| Compound | Space group | Case | Functional | Remark | Result |
|---|---|---|---|---|---|
| free-standing (100) slab of cubic (Fm-3m) HfO2 with 8 cation layers | - | bare, held to its symmetry | r2SCAN on r2SCAN+rVV10 geometries | not checked against measurements; keeps its phase only while its symmetry is held | E_surf (mean of both faces) 2.7 J m-2; energy above the bulk monoclinic (P21/c) polymorph 766.2 meV per cation; absolute vacuum-level difference between the two surfaces 0.00 eV |
| unsupported (001) thin film of brookite-phase TiO2 with 6 cation layers | - | indexed on a 9.2 × 5.4 × 5.1 Å cell, at -2% biaxial strain, bare | PBEsol on r2SCAN+rVV10 geometries | not checked against measurements | E_surf (mean of both faces, relative to the equally strained crystal) 1.1 J m-2; absolute vacuum-level difference between the two surfaces 0.00 eV |
| TiN | Fm-3m, cubic | (3 3 1) facet, unreconstructed, vicinal to N-ended (111), second lowest-energy edge termination in PBEsol at midway chemical potentials, whose least coordinated atom is N with 2 neighbours, with 0.33 more N atoms per period than the crystal and its terraces would have | r2SCAN+rVV10 on rescaled PBEsol geometries | not checked against measurements; a single point with large forces left, so relaxing it would change the energy; run without spin, though a magnetic state lies lower; may include a rearrangement that the flat terrace's cell can't make | E_surf (chemical potentials midway between the pure elements' limits) 5.1 J m-2 |
| unsupported (111) nanosheet comprising 8 cationic layers of m-ZrO2 (P21/c) | - | bare | one-shot HSE06 on r2SCAN+rVV10 orbitals and geometries | not checked against measurements | E_surf (mean of both faces) 1.2 J m-2; energy above the bulk monoclinic (P21/c) polymorph 239.5 meV per cation |
| PtSi | Pnma | (102) surface, outer planes as cut: Si/Pt/Si2/Pt at depths of 0.0/0.1/0.4/0.7 Å, axes: 5.7 × 3.6 × 6.0 Å | RPBE//rev-vdW-DF2 | not checked against measurements | E_surf (at mid-range chemical potentials) 1.3 J m-2 |
| CoSi2 | - | (553) surface, fluorite structure, unreconstructed, terrace ending in a whole Si-Co-Si layer, vicinal to (111), second lowest-energy edge termination in PBEsol at midway chemical potentials, whose least coordinated atom is Si with 4 neighbours, with 1 more Si atom per period than the crystal and its terraces would have | RPBE on rescaled PBEsol geometries | not checked against measurements | E_surf (chemical potentials midway between the pure elements' limits) 1.6 J m-2 |
| (100) slab in vacuum with 9 cation layers cleaved from bulk rock-salt MgO (space group Fm-3m) | - | bare | one-shot HSE06 on r2SCAN+rVV10 orbitals and geometries | not checked against measurements | E_surf (mean of both faces) 1.0 J m-2; energy relative to the bulk rock salt (Fm-3m) phase 119.0 meV per cation |
| VAl3 | I4/mmm, tetragonal | (1 0 3) facet, outer planes as cut: Al/V/Al/Al at depths of 0.0/0.6/1.1/1.7 Å, axes: 3.8 × 3.8 × 8.3 Å | r2SCAN+rVV10//rev-vdW-DF2 | not checked against measurements | E_surf (at mid-range chemical potentials) 2.5 J m-2 |
| free-standing θ-Al2O3(010) slab (C2/m) with 5 cation layers | - | indexed on a 11.8 × 2.9 × 5.6 Å cell, bare | LDA on r2SCAN+rVV10 geometries | not checked against measurements; it may have no barrier to the lower form; only metastable | E_surf (mean of both faces) 2.4 J m-2; energy relative to the bulk α (corundum, R-3c) phase 1078.8 meV per cation; absolute vacuum-level difference between the two surfaces 0.88 eV |
| unsupported (001) nanosheet comprising 6 cationic layers of m-Hf0.5Zr0.5O2 (P21/c) | - | Hf and Zr in alternate planes, with 1 × (O replaced by 2 Cl) on each face per 27 Å² cell | r2SCAN on r2SCAN+rVV10 geometries | not checked against measurements | E_surf (mean of both faces, relative to the crystal and free HCl and H2O at 0 K) 0.7 J m-2; total energy referenced to the monoclinic (P21/c) bulk crystal and isolated HCl and H2O at T = 0 K 199.3 meV per cation; energy of the parent bulk crystal relative to the bulk monoclinic (P21/c) phase 0.3 meV per cation; energy of the exchange reaction between the bare film and HCl, evolving H2O, per O replaced by 2 Cl (negative if exothermic) -1.578 eV; absolute vacuum-level difference between the two surfaces 0.41 eV |
| Mo3Al | Pm-3n, cubic | (2 1 1) facet, outer planes as cut: Mo2/Mo2/Al2Mo2/Mo2 at depths of 0.0/1.0/1.5/2.0 Å | optB88-vdW//rev-vdW-DF2 | not checked against measurements | E_surf (at mid-range chemical potentials) 3.3 J m-2 |
| a free-standing (0001) film of 6 cation layers cut from wurtzite (P63mc) AlN | - | 2×2 cell, with 3 × (F⁻ added on the positive face and H⁺ added on the negative face) per 33 Å² cell | one-shot HSE06 on r2SCAN+rVV10 orbitals and geometries | not checked against measurements | E_surf (mean of both faces, relative to the crystal and free HF at 0 K) 0.0 J m-2; E − E(bulk P63mc wurtzite + free HF) at 0 K -6.5 meV per cation |
| Ni2Al3 | P-3m1, trigonal | (0001) facet, outer planes as cut: Al/Ni/Al/Ni at depths of 0.0/1.0/1.7/2.4 Å, axes: 4.0 × 4.0 × 4.9 Å | optB88-vdW//rev-vdW-DF2 | not checked against measurements | E_surf 1.8 J m-2 |
| a free-standing (110) film of 10 cation layers cut from zinc blende (F-43m) ZnO | - | indexed on a 4.5 × 4.5 × 4.5 Å cell, bare | LDA on r2SCAN+rVV10 geometries | not checked against measurements | E_surf (mean of both faces) 1.2 J m-2; E − E_bulk(wurtzite, P63mc) 231.9 meV per cation; energy of the crystal that it was cut from relative to the bulk wurtzite (P63mc) phase 13.2 meV per cation; absolute vacuum-level difference between the two surfaces 0.00 eV |
| NiAl | Pm-3m, cubic | (5 5 -1) surface, unreconstructed, vicinal to (110), lowest-energy edge termination in PBEsol at midway chemical potentials, whose least coordinated atom is Al with 7 neighbours, with 0.5 more Al atoms per period than the crystal and its terraces would have | LDA on rescaled PBEsol geometries | not checked against measurements | E_surf (chemical potentials midway between the pure elements' limits) 2.0 J m-2 |
| a free-standing (110) film of 4 cation layers cut from rutile (P42/mnm) GeO2 | - | at +2% biaxial strain, bare | LDA on r2SCAN+rVV10 geometries | not checked against measurements | E_surf (mean of both faces, relative to the equally strained crystal) 1.3 J m-2; energy relative to the bulk rutile (P42/mnm) phase without strain 434.3 meV per cation; energy of the equally strained crystal that it was cut from relative to the bulk rutile (P42/mnm) phase without strain 62.2 meV per cation; absolute vacuum-level difference between the two surfaces 0.00 eV |
| unsupported 8-cation-layer slab model of the (110) surface of cubic fluorite CeO2 (Fm-3m) | - | in-plane lattice relaxed, with areas as cut, bare | HSE06 on r2SCAN+rVV10 geometries | not checked against measurements | E_surf (mean of both faces) 1.1 J m-2; energy relative to the bulk cubic (fluorite, Fm-3m) phase 357.2 meV per cation; absolute vacuum-level difference between the two surfaces 0.00 eV |
| WSi2 | I4/mmm | (103) surface, axes: 3.2 × 3.2 × 7.9 Å | r2SCAN+rVV10//rev-vdW-DF2 | not checked against measurements | E_surf 2.9 J m-2 |
| NbAl3 | I4/mmm, tetragonal | (1 0 3) facet, outer planes as cut: Al/Al/Al/Nb at depths of 0.0/0.6/1.2/1.7 Å, axes: 3.8 × 3.8 × 8.6 Å | RPBE//rev-vdW-DF2 | not checked against measurements | E_surf (at mid-range chemical potentials) 1.6 J m-2 |
| CoSi | P213, cubic | (1 1 0) facet, outer planes as cut: Si/Si/CoSi/Co at depths of 0.0/0.4/1.0/1.6 Å | RPBE//rev-vdW-DF2 | not checked against measurements | E_surf (at mid-range chemical potentials) 2.0 J m-2 |